Compound; System; Functional; Remark; Electronic reaction energy [eV]; Reaction free energy with each gas at 1 bar (200 °C) [eV]; Reaction free energy with each gas at 1 bar (300 °C) [eV]; Reaction free energy with each gas at 1 bar (400 °C) [eV]
reaction Rh(acac)(CO)2(g) + Al(CH3)3(g) → RhAl(s) + CH3CCC(CH3)O(g) + C2H2(g) + 3 CO(g) + 4 H2(g); acac: acetylacetonate; RPBE//rev-vdW-DF2; this method missed its lab check, putting depositions too far uphill; 5.94; 0.56; -0.37; -1.29